DFT results

Within r2SCAN+rVV10, europium oxyiodide in P4/nmm is found to have an O-site V_zz of -1.30 ×10²¹ V/m², an electric field gradient asymmetry η at the oxygen nucleus of 0.00, a magnitude of C_Q(O) of 0.804 MHz, a highest NQR transition frequency for O of 0.241 MHz, an I-site V_zz of -9.78 ×10²¹ V/m² and an electric field gradient asymmetry η at the iodine nucleus of 0.00.

Within r²SCAN, La2VIr4Si3 in P-4m2 is found to have a La-site V_zz of 5.69 ×10²¹ V/m², an electric field gradient asymmetry η at the lanthanum nucleus of 0.77, a magnitude of C_Q(La) of 28.3 MHz, a highest NQR transition frequency for La of 5.69 MHz, a V-site V_zz of 0.91 ×10²¹ V/m² and an electric field gradient asymmetry η at the vanadium nucleus of 0.52.

Within r2SCAN+rVV10, C12H13ClO4 in P-1 is found to have a Cl-site V_zz of 33.8 ×10²¹ V/m², an electric field gradient asymmetry η at the chlorine nucleus of 0.11, a magnitude of C_Q(Cl) of 66.7 MHz and a highest NQR transition frequency for Cl of 33.4 MHz.

Within r²SCAN, Sr2ZnIn2 in C2/m is found to have a Zn-site V_zz of 3.92 ×10²¹ V/m², an electric field gradient asymmetry η at the zinc nucleus of 0.07, a magnitude of C_Q(Zn) of 11.6 MHz and a highest NQR transition frequency for Zn of 3.47 MHz.